DFT results

Calculations on an O atom (bonded to 3 Ga at 1.82 to 1.85 Å) in non-crystalline Ga2O3 (pristine, quenched model 1) with HSE06 on r2SCAN geometries (remark: such values missed their lab check; a learned potential made the glass) yield an oxygen-17 quadrupolar coupling C_Q of 6.20 MHz.

With harmonic transition-state theory on RPBE//rev-vdW-DF2, we obtain for H loss from adsorbed cyclopentadienyl to give cyclo[CCHCHCHCH]* and H* on Al-terminated RuAl(100) a 200 °C forward rate constant, log10(k/s⁻¹) of -3.6, a 300 °C forward rate constant, log10(k/s⁻¹) of -0.8, a 400 °C forward rate constant, log10(k/s⁻¹) of 1.1 and a log10 of the reverse rate constant in s⁻¹ at 300 °C, per site at unit coverages of 2.6.

With r2SCAN on r2SCAN+rVV10 geometries, we obtain for a free-standing (010) film of 6 cation layers cut from antipolar orthorhombic (Pbca) HfO2 (indexed on a 10.0 × 5.2 × 5.0 Å cell, at -1.5% biaxial strain, bare) (remark: not checked against measurements) an E_surf (mean of both faces, relative to the equally strained crystal) of 2.0 J/m2, an E_rel (ref. bulk m-phase, P21/c, at zero strain) of 585.3 meV per cation, an energy of the equally strained parent crystal relative to the unstrained bulk monoclinic (P21/c) phase of 71.6 meV per cation and a magnitude of the vacuum-level step across the film of 0.00 eV.

With r2SCAN+rVV10, we obtain for the reaction MoHOBr2* + H2 → MoH2Br2(OH)* on Si(100)-(2×1), with one H on each dimer atom, carrying the product of MoO2Br2 → MoOBr2(H)* + O* (with what it took from the surface in brackets) (surface cell area 1.18 nm²) a dTS(H–O) of the bond formed in the reaction of 1.22 Å, a dTS(Mo–H) of the bond formed in the reaction of 1.79 Å, a transition-state distance of the cleaved H-H bond of 1.11 Å and a lower bound on ν_imag of the transition state of 1492 cm⁻¹.

Calculations on the elementary step cyclo[CH(O)CH2CH2CHCHCH2CH2CH]* + O* -> cyclo[CCH(O)CH2CH2CHCHCH2CH2]* + OH* on the Ir(111) surface with RPBE//rev-vdW-DF2 (remark: not checked against measurements) yield a reaction energy at infinite separation of the adsorbed species of -0.24 eV.

Calculations on the point defect Fe_Si in 4H-SiC (4H polytype, charge +2, spin 1, on the hexagonal site of Si, about C3v symmetry, nucleus: Si with 4 C at 1.88 to 1.89 Å, 5.33 Å from the atom with the most spin, mean of 9 alike) with HSE (remark: may be spin-contaminated; the isotropic part lacks core polarization) yield an isotropic ²⁹Si hyperfine parameter A_iso of -1.53 MHz and an axial component b of the ²⁹Si hyperfine tensor (A∥ = a + 2b) of -0.13 MHz.

With HSE06 on r2SCAN geometries, we obtain for an O atom (bonded to 1 In, 1 Ga and 1 Zn; 2.50 Å from the defect) at interstitial H (charge +1; as a hydroxyl; nearest metals Zn at 2.4 Å, In at 2.5 Å, Zn at 2.8 Å, Zn at 2.9 Å and Ga at 3.2 Å) in a-InGaZnO4 at a low density of 4.75 g/cm³ (remark: such values missed their lab check; a learned potential made the glass; includes a lasting rearrangement of the glass) an oxygen-17 quadrupolar coupling C_Q of 4.75 MHz.

Calculations on the elementary step SiHI2* → SiI2* + H* at the Ni/Si-terminated (111) surface of NiSi with optB88-vdW//rev-vdW-DF2 (remark: not checked against measurements; the surface itself rearranges; a bond is so stretched that an adsorbate may be little more than its pieces) yield a reaction energy at infinite separation of the adsorbed species of -0.60 eV.

With GGA-PBEsol, we obtain for Mo self-diffusion along the coincidence interface of Mo(110) with Ru(0001) (near-coincidence match 15:16, rotated through 24.7°, Ru layer strained in plane by 3% and 0.9%) (remark: the same calculation in r2SCAN missed its lab check; an idealized interface) a Mo vacancy formation energy of 1.98 eV.

Calculations on the Σ9 (114)[1-10] symmetric tilt grain boundary in rock-salt ZrN with r²SCAN yield a site-to-nucleus distance of the largest interstitial site of 2.23 Å.

Calculations on the gas-phase reaction TeCl(NMe2) → TeCl + NMe2 with a collision-limit estimate on PBE0-D3(BJ) (remark: not checked against measurements; spin-orbit coupling is treated only roughly) yield a log₁₀ of the upper-bound high-pressure-limit rate coefficient in s⁻¹ at 200 °C of -2.1, a log₁₀ of the upper-bound high-pressure-limit rate coefficient in s⁻¹ at 300 °C of 1.4 and a log₁₀ of the upper-bound high-pressure-limit rate coefficient in s⁻¹ at 400 °C of 3.9.

Calculations on hydrogen interstitial defect in a-In-Ga-O, In/Ga = 1/2 (charge -1, hydroxyl O bonded to Ga at 1.97 and 1.98 Å and In at 2.42 Å, next O at 1.75 Å from H) with r²SCAN (remark: a learned potential made the glass; this method's wavenumbers just missed their lab check) yield a ν_O-H (harmonic) of 3101 cm⁻¹, a d(O–H) of 0.998 Å and a QB(H) of 0.62 e.